Calculated properties

With r2SCAN + Boltzmann transport with a constant mean free path, we obtain for CrB-type calcium monosilicide (crystal structure from r2SCAN, cell edges c, a, b in order of increasing length) (remark: not checked against measurements) a three-axis average of the transverse orbital MR at a field-mean free path product of 100 T nm of 0.71 %, a three-axis average of the transverse orbital MR at a field-mean free path product of 1000 T nm of 37 %, a longitudinal orbital magnetoresistance Δρ/ρ at Bℓ = 100 T nm, averaged over three axes of 0.26 % and a longitudinal orbital magnetoresistance Δρ/ρ at Bℓ = 1000 T nm, averaged over three axes of 9.0 %.

With r2SCAN with spin–orbit coupling + Boltzmann transport with a constant mean free path, we obtain for Pb3Zr5 in P63/mcm, no. 193 (r2SCAN-relaxed structure) (remark: not checked against measurements) a three-axis average of the transverse orbital MR at a field-mean free path product of 100 T nm of 2.2 %, a three-axis average of the transverse orbital MR at a field-mean free path product of 1000 T nm of 58 %, a longitudinal orbital magnetoresistance Δρ/ρ at Bℓ = 100 T nm, averaged over three axes of 0.97 % and a longitudinal orbital magnetoresistance Δρ/ρ at Bℓ = 1000 T nm, averaged over three axes of 20 %.

With LAK + Boltzmann transport with a constant mean free path, we obtain for ReTaSi in P-62m, no. 189 (r2SCAN-relaxed structure) (remark: not checked against measurements) a three-axis average of the transverse orbital MR at a field-mean free path product of 100 T nm of 2.2 %, a three-axis average of the transverse orbital MR at a field-mean free path product of 1000 T nm of 46 %, a longitudinal orbital magnetoresistance Δρ/ρ at Bℓ = 100 T nm, averaged over three axes of 1.0 % and a longitudinal orbital magnetoresistance Δρ/ρ at Bℓ = 1000 T nm, averaged over three axes of 16 %.

With HSE06 + Boltzmann transport with a constant mean free path, we obtain for antiperovskite SnY3C (r2SCAN-relaxed structure) (remark: not checked against measurements) a three-axis average of the transverse orbital MR at a field-mean free path product of 100 T nm of 0.50 %, a three-axis average of the transverse orbital MR at a field-mean free path product of 1000 T nm of 16 %, a longitudinal orbital magnetoresistance Δρ/ρ at Bℓ = 100 T nm, averaged over three axes of 0.086 % and a longitudinal orbital magnetoresistance Δρ/ρ at Bℓ = 1000 T nm, averaged over three axes of 1.8 %.